First-principles data

r2SCAN+rVV10//rev-vdW-DF2 predicts that the surface reaction AlCl₃(ads) → AlCl₂(ads) + Cl(ads) on Al₃Sc(111) (Al/Sc termination, Al precoverage 16.4 nm⁻²) (1.16 nm² cell) (remark: the same calculation in rev-vdW-DF2 missed its lab check on clean surfaces' barriers; the surface itself rearranges; an adsorbed state may be short-lived; further bonds break past the saddle) has an E_a from the adsorbed reactant of 0.44 eV.
ωB97M-V/SMD//B3LYP-D4 predicts that the aqueous cleavage of the In-P bond of In(OH)2(H2O)-PH2 (a cluster model of InP) by OH⁻ (4 further explicit waters, etchant at 1 mol/L, hydrolysis) (remark: this method missed its lab check; the change with temperature is unreliable; the metal has fewer neighbors than in many solids, so may react far more easily than its film; the metal may hold too few waters; ωB97M-V's barriers on metals are below measured ones) has a free energy of activation ΔG_act (80 °C, max. rise from reactants or any prior minimum) of 99.4 kJ/mol and a log₁₀(k_TST/s⁻¹) per bond (80 °C, [etchant] = 1 M) of -1.8.
DFT-r2SCAN gives an extra Co atom in amorphous ZnSnO3 (charge +2, mean over cells) (remark: a learned potential made the glass; charge or spin leaves the guest in some cells) a Bader charge of Co in the initial state of the migration of 1.42 e, a net magnetic moment (spin) before the hop of 3 μB, a distance from Co to its nearest atom at the start of migration of 1.88 Å and an elastic strain energy of the glass network at the start of migration of 3.48 eV.
HSE06 on r2SCAN geometries predicts that an O atom (bonded to 3 In and 1 Zn; 2.94 Å from the defect) at an O vacancy holding two H (charge 0; as two H on metals; the missing O was bonded to 2 In and 2 Zn; nearest metals Zn at 1.9 Å, In at 2.2 Å, In at 2.5 Å, Zn at 2.7 Å and Zn at 3.6 Å) in amorphous In-Zn-O with In:Zn = 1:5 (remark: such values missed their lab check; a learned potential made the glass) has a C_Q(¹⁷O) of 2.67 MHz.